* ZrO2 (110) surface (polar orthorhombic phase, space group Pca2_1, No. 29), polar axis c, bare, lowest termination found: r2SCAN+rVV10 (remark: not checked against measurements) surface energy 1.89 J/m²
* (100) surface of antipolar orthorhombic (Pbca) Hf0.5Zr0.5O2, long axis a, bare, lowest termination found: r2SCAN+rVV10 (remark: not checked against measurements) surface energy 2.10 J/m²